Within DFT (PBE), orthorhombic HfGeSi2O8 [Pmmm] is found to have a hole eff. mass (directional harmonic avg.) of 1.730 m0. Within DFT (PBE), cubic cesium rubidium titanium chloride CsRbTiCl6 [F-43m] (same cell size and shape as CsRbZrCl6) is found to have a lowest Γ-point phonon frequency excluding acoustic modes (imaginary reported as negative) of 16.87 cm^-1, an orientationally averaged electronic relative permittivity εr,∞ of 2.869, a n_avg (long-wavelength limit, mean over directions) of 1.694 and a signed birefringence (nε − nω) of 0.000.